DFT results

formula  symmetry  system  experiment  theory  remark  result
Ge3As2P  No. 12  -  -  r²SCAN+rVV10  -  lattice thermal conductivity along a at 300 K by the Boltzmann equation in r2SCAN 5.92 W/(m K); lattice thermal conductivity along b at 300 K by the Boltzmann equation in r2SCAN 33.63 W/(m K); lattice thermal conductivity along c at 300 K by the Boltzmann equation in r2SCAN 7.99 W/(m K); free path beyond which half of the heat is carried at 300 K by the Boltzmann equation in r2SCAN 95.5 nm; mean lattice thermal conductivity with one isotope of each element at 300 K by the Boltzmann equation in r2SCAN 17.96 W/(m K); share of the heat-carrying phonons' scattering that is by four-phonon collisions at 300 K by the Boltzmann equation in r2SCAN 7.0 %
Si  -  -  density 2.33 g/cm³ (cubic, 298 K), cohesive energy 4.73 eV per atom (diamond)  DFT (r2SCAN)  -  density 2.31 g/cm³; energy above competing phases 0 meV/atom; cohesive energy 4.67 eV/atom
BiScO3  C2/c  -  -  DFT (r2SCAN)  -  bulk modulus 97 GPa
Ba2Pd7  R-3m  -  -  DFT (r2SCAN)  -  shear modulus 34 GPa; Young's modulus 91 GPa
Ba3Cu3Si2  R-3m  -  -  rev-vdW-DF2  -  volume 24 Å³ per atom
Sc6TeO12  No. 148  -  -  hybrid DFT (HSE06)  -  calculated band gap 5.4 eV
Cr3Si-type V3Pt  -  wavelength: 633, thickness: 10  -  DFT (r2SCAN)  -  yellowness b* 4; chroma C* 4; share of sunlight that a flat surface absorbs 34 %; transmittance of daylight through a film 10 nm thick 12 %
TlZn3GaO6  No. 160  -  -  hybrid DFT (HSE06)  -  calculated least direct gap 2.03 eV; calculated band gap with spin-orbit coupling 2.00 eV
double perovskite Ba2MnMoO6  Fm-3m  -  -  DFT (r2SCAN)  -  shear modulus 67 GPa; Young's modulus 173 GPa
RbN3  P4/mmm  (110) surface  -  DFT (r2SCAN)  -  ionization potential 4.7 eV
AlSiS  No. 166  -  -  hybrid DFT (HSE06)  -  volume 23 Å³ per atom
ScAlCO  No. 186  temperature: 300, mass of: O, mass: 160.0  -  Boltzmann equation in r²SCAN, with O's mass set to 160  -  mean lattice thermal conductivity at 300 K by the Boltzmann equation in r2SCAN, with one element's mass changed 15.97 W/(m K); lattice thermal conductivity in its best direction at 300 K by the Boltzmann equation in r2SCAN, with one element's mass changed 16.35 W/(m K); lattice thermal conductivity in its worst direction at 300 K by the Boltzmann equation in r2SCAN, with one element's mass changed 15.78 W/(m K); ratio of the best direction's lattice thermal conductivity to the worst's at 300 K by the Boltzmann equation in r2SCAN, with one element's mass changed 1.04; mean lattice thermal conductivity with one isotope of each element at 300 K by the Boltzmann equation in r2SCAN, with one element's mass changed 16.03 W/(m K); mean width of the phonons, as a share of their frequency, at 300 K by the Boltzmann equation in r2SCAN, with one element's mass changed 1.44 %
Sr2RhHfO6  No. 14  (112) slab  -  DFT (r2SCAN)  -  work function 5.2 eV
FeAlTiO5  Cmc21  -  -  r²SCAN+U  -  density 4.04 g/cm³; energy above competing phases 35 meV/atom
Ba2ZnO2I2  No. 12  -  -  HSEsol  -  electronic permittivity 3.97; lowest optical vibration at Γ 52 cm⁻¹; highest vibration at Γ, with the longitudinal shift 709 cm⁻¹
Nd2SnTe  No. 141  -  -  hybrid DFT (HSE06)  without scattering by electrons; metallic, and in good metals electrons carry most of the heat; the lattice part leaves out scattering by electrons, so may be too high  lattice thermal conductivity along a at 300 K by the Boltzmann equation in HSE06 20.42 W/(m K); lattice thermal conductivity along b at 300 K by the Boltzmann equation in HSE06 20.42 W/(m K); lattice thermal conductivity along c at 300 K by the Boltzmann equation in HSE06 15.45 W/(m K); mean lattice thermal conductivity with one isotope of each element at 300 K by the Boltzmann equation in HSE06 20.12 W/(m K); lattice thermal conductivity in its best direction at 300 K by the Boltzmann equation in HSE06 20.42 W/(m K)
RhSbAs  No. 14  -  -  DFT (r2SCAN)  -  volume 20 Å³ per atom
BaAu2Sb2  No. 11  -  -  DFT (r2SCAN)  -  volume 27 Å³ per atom
Cd3BeSe4  No. 215  (110) slab  -  r²SCAN+rVV10  -  surface energy 0.5 J/m²
Ag2GeTe2S  No. 36  -  -  hybrid DFT (HSE06)  -  calculated least direct gap 0.89 eV; calculated band gap with spin-orbit coupling 0.61 eV
AuScS2  No. 166  -  -  DFT (r2SCAN)  -  density 5.59 g/cm³; energy above competing phases 24 meV/atom; cohesive energy 4.73 eV/atom
CaIr2O6  P-31m  -  -  hybrid DFT (HSE06)  -  calculated least direct gap 1.49 eV
triclinic BiNiO3  -  -  -  r²SCAN+U  -  density 8.87 g/cm³; energy above competing phases 26 meV/atom
ilmenite MgSnO3  -  -  -  r²SCAN, of the electrons alone, at long wavelengths  -  birefringence 0.089; refractive index 1.890
ordered TiGe0.25Si0.75  No. 11  -  -  DFT (r2SCAN)  -  volume 15 Å³ per atom
TaSbO4  No. 52  -  -  r²SCAN+rVV10  -  formation energy -2.5 eV per atom
ZrCu4Ag  No. 216  -  -  PBEsol with the coupling to phonons  -  Sommerfeld coefficient γ 14.37 mJ/(mol K²)
Bi2FeO6  No. 11  -  -  DFT (r2SCAN)  -  density 7.53 g/cm³; energy above competing phases 74 meV/atom; cohesive energy 4.05 eV/atom
Y3Bi2Te  I4/mmm  -  -  DFT (r2SCAN)  -  net magnetic moment 0.0 μB per atom
HgBiSb  No. 160  -  -  r²SCAN+rVV10  -  bulk modulus 20 GPa
Sr3AsP2  No. 189  -  -  DFT (r2SCAN)  -  electronic permittivity by r2SCAN 6.84
In7GeIrO8  No. 216  (331) slab  -  r²SCAN+rVV10  -  surface energy 1.0 J/m²